| compound | space group | method | Sommerfeld coefficient with SOC [mJ/(mol K²)] |
|---|---|---|---|
| CuIr3 | Pm-3m | PBEsol with the coupling to phonons, with spin-orbit coupling | 35.89 |
| Nb2Ta2Ti | R-3m | PBEsol with the coupling to phonons, with spin-orbit coupling | 36.76 |
| Bi2ZnZr6 | P-62m | PBEsol with the coupling to phonons, with spin-orbit coupling | 12.04 |
| anti-ThCr2Si2-type BiLa2O2 | - | PBEsol with the coupling to phonons, with spin-orbit coupling | 3.07 |